Calculated properties

At the DFT (r2SCAN) level, a neutral palladium vacancy (site 4 of 7) in intermetallic Fe3Pd13 [Amm2] (32-atom supercell, Pd-rich conditions) shows an E_form of 1.38 eV.

According to DFT (r2SCAN), neutral carbon in an interstitial position in intermetallic HfRhNi2 [P4/mmm] (relative to the pure elements, supercell of 32 atoms) has an E_form of -0.44 eV.